Simulation summary

amorphous multicomponent oxide with In, Ga and Zn cations in a mole ratio of 5:1:3, O atom (neighbours Ga at 1.82 Å (which has 4 O), In at 2.07 Å (5 O), In at 2.19 Å (6 O)), quenched, defect-free, sample ID 5 | r2SCAN (remark: not checked against measurements; a learned potential made the glass) | initial-state ΔBE(O 1s) vs. the O mean in the defect-free film: 0.16 eV
amorphous gallium zinc oxide with an atomic Ga:Zn ratio of 5:1, O atom (bonded to 2 Ga and 1 Zn; 3.13 Å from the defect) at an O vacancy holding two H (charge +2; as one H on metal and a hydroxyl; the missing O was bonded to 3 Ga; nearest metals Ga at 1.6 Å, Ga at 2.6 Å, Ga at 3.0 Å, Ga at 3.3 Å and Ga at 3.3 Å) | r2SCAN (remark: not checked against measurements; a learned potential made the glass; without the cell's charged background, about 0.2 eV higher per unit of positive charge; with the core hole its sign may differ) | initial-state ΔBE(O 1s) vs. the O mean in the defect-free film: -0.02 eV | initial-state contribution to the O 1s binding energy shift, referenced to the same atom with no defect present: 0.00 eV
amorphous In-Zn oxide (In:Zn = 1:2), O atom (bonded to 2 In and 2 Zn; to 2 In and 3 Zn without the defect; 3.14 Å from the defect) at an O vacancy (charge 0; the missing O was bonded to 2 In and 2 Zn; nearest metals Zn at 2.1 Å, Zn at 2.2 Å, In at 2.3 Å, In at 2.6 Å and Zn at 3.3 Å) | r2SCAN (remark: not checked against measurements; a learned potential made the glass; with the core hole its sign may differ) | initial-state ΔBE(O 1s) vs. the O mean in the defect-free film: -0.43 eV | initial-state contribution to the O 1s binding energy shift, referenced to the same atom with no defect present: 0.18 eV
amorphous In-Ga oxide (In:Ga = 1:2), O atom (bonded to 3 In; 3.39 Å from the defect) at an O vacancy holding one H (charge +1; as H on metal; the missing O was bonded to 2 Ga; nearest metals Ga at 1.8 Å, Ga at 2.0 Å, Ga at 2.7 Å, In at 3.3 Å and In at 3.6 Å) | r2SCAN (remark: not checked against measurements; a learned potential made the glass; without the cell's charged background, about 0.2 eV higher per unit of positive charge; with the core hole its sign may differ) | initial-state ΔBE(O 1s) vs. the O mean in the defect-free film: -0.36 eV | initial-state contribution to the O 1s binding energy shift, referenced to the same atom with no defect present: 0.07 eV
amorphous indium gallium oxide with an atomic In:Ga ratio of 1:5, O atom (bonded to 3 Ga; 3.05 Å from the defect) at an O vacancy holding one H (charge +1; as H on metal; the missing O was bonded to 3 Ga; nearest metals Ga at 1.5 Å, Ga at 1.9 Å, Ga at 3.4 Å, Ga at 3.6 Å and Ga at 3.6 Å) | r2SCAN (remark: not checked against measurements; a learned potential made the glass; includes a lasting rearrangement of the glass; without the cell's charged background, about 0.2 eV higher per unit of positive charge; with the core hole its sign may differ) | initial-state ΔBE(O 1s) vs. the O mean in the defect-free film: 0.38 eV | initial-state contribution to the O 1s binding energy shift, referenced to the same atom with no defect present: 0.08 eV
amorphous In-Ga-Zn oxide (In:Ga:Zn = 2:3:1), O atom (bonded to 2 In and 2 Ga; 2.70 Å from the defect) at an O vacancy with one H 2.6 Å away (charge -1; as H on metal; the missing O was bonded to 3 In; the metals nearest to the vacant site are In at 1.5 Å, In at 2.0 Å, In at 2.3 Å, Ga at 3.1 Å and Zn at 3.2 Å) | r2SCAN (remark: not checked against measurements; a learned potential made the glass; metals trap two of the electrons, and in HSE06 such forms are almost never as stable as charge +1; without the cell's charged background, about 0.2 eV higher per unit of positive charge; with the core hole its sign may differ) | initial-state ΔBE(O 1s) vs. the O mean in the defect-free film: 0.35 eV | initial-state contribution to the O 1s binding energy shift, referenced to the same atom with no defect present: -0.24 eV
amorphous phase of InGaZnO₄ (270 K/ps quench), O atom (bonded to 1 In, 2 Ga and 1 Zn; to 1 In and 2 Ga without the defect; 3.91 Å from the defect) at an O vacancy with one H 3.5 Å away (charge -1; as H on metal; the missing O was bonded to 1 In and 3 Zn; the metals nearest to the vacant site are In at 1.6 Å, In at 1.8 Å, Zn at 2.0 Å, Zn at 3.6 Å and In at 3.9 Å) | r2SCAN (remark: not checked against measurements; a learned potential made the glass; metals trap two of the electrons, and in HSE06 such forms are almost never as stable as charge +1; includes a lasting rearrangement of the glass; without the cell's charged background, about 0.2 eV higher per unit of positive charge; with the core hole its sign may differ) | initial-state ΔBE(O 1s) vs. the O mean in the defect-free film: 0.30 eV | initial-state contribution to the O 1s binding energy shift, referenced to the same atom with no defect present: -0.03 eV
amorphous Ga-Zn oxide (Ga:Zn = 1:5), O atom (bonded to 1 Ga and 3 Zn; 2.71 Å from the defect) at interstitial H (charge +1; as a hydroxyl; nearest metals Zn at 2.4 Å, Zn at 2.5 Å, Zn at 2.6 Å, Zn at 2.6 Å and Ga at 2.8 Å) | r2SCAN (remark: not checked against measurements; a learned potential made the glass; without the cell's charged background, about 0.2 eV higher per unit of positive charge; with the core hole its sign may differ) | initial-state ΔBE(O 1s) vs. the O mean in the defect-free film: 0.25 eV | initial-state contribution to the O 1s binding energy shift, referenced to the same atom with no defect present: 0.12 eV
amorphous gallium zinc oxide with an atomic Ga:Zn ratio of 1:2, O atom (bonded to 4 Zn; 3.87 Å from the defect) at an O vacancy with one H 2.1 Å away (charge +1; as H on metal; the missing O was bonded to 3 Ga; the metals nearest to the vacant site are Ga at 1.9 Å, Ga at 2.2 Å, Ga at 2.4 Å, Zn at 2.6 Å and Zn at 2.7 Å) | r2SCAN (remark: not checked against measurements; a learned potential made the glass; without the cell's charged background, about 0.2 eV higher per unit of positive charge; with the core hole its sign may differ) | initial-state ΔBE(O 1s) vs. the O mean in the defect-free film: 0.05 eV | initial-state contribution to the O 1s binding energy shift, referenced to the same atom with no defect present: 0.01 eV
amorphous Ga-Zn oxide (Ga:Zn = 1:1), O atom (bonded to 2 Ga and 1 Zn; 3.16 Å from the defect) at interstitial H (charge -1; as a hydroxyl; nearest metals Zn at 2.5 Å, Zn at 2.6 Å, Zn at 3.0 Å, Ga at 3.0 Å and Zn at 3.2 Å) | r2SCAN (remark: not checked against measurements; a learned potential made the glass; metals trap two of the electrons; without the cell's charged background, about 0.2 eV higher per unit of positive charge; with the core hole its sign may differ) | initial-state ΔBE(O 1s) vs. the O mean in the defect-free film: -0.14 eV | initial-state contribution to the O 1s binding energy shift, referenced to the same atom with no defect present: -0.26 eV
amorphous multicomponent oxide with In, Ga and Zn cations in a mole ratio of 1:4:1, O atom (bonded to 2 Ga; to 3 Ga without the defect; 2.44 Å from the defect) at an O vacancy holding one H (charge -1; as H on metal; the missing O was bonded to 3 Ga and 1 Zn; nearest metals Ga at 1.5 Å, Ga at 1.8 Å, Zn at 2.2 Å, Ga at 2.4 Å and Zn at 3.4 Å) | r2SCAN (remark: not checked against measurements; a learned potential made the glass; it may ionize in a larger cell; metals trap two of the electrons, and in HSE06 such forms are almost never as stable as charge +1; without the cell's charged background, about 0.2 eV higher per unit of positive charge; with the core hole its sign may differ) | initial-state ΔBE(O 1s) vs. the O mean in the defect-free film: -0.32 eV | initial-state contribution to the O 1s binding energy shift, referenced to the same atom with no defect present: -0.18 eV
amorphous multicomponent oxide with In, Ga and Zn cations in a mole ratio of 1:3:6, O atom (bonded to 3 Zn; 3.09 Å from the defect) at an O vacancy holding one H (charge +1; as H on metal; the missing O was bonded to 1 Ga and 3 Zn; nearest metals Zn at 1.8 Å, Zn at 1.8 Å, Zn at 2.7 Å, Zn at 2.9 Å and Ga at 2.9 Å) | r2SCAN (remark: not checked against measurements; a learned potential made the glass; includes a lasting rearrangement of the glass; without the cell's charged background, about 0.2 eV higher per unit of positive charge; with the core hole its sign may differ) | initial-state ΔBE(O 1s) vs. the O mean in the defect-free film: -0.31 eV | initial-state contribution to the O 1s binding energy shift, referenced to the same atom with no defect present: -0.15 eV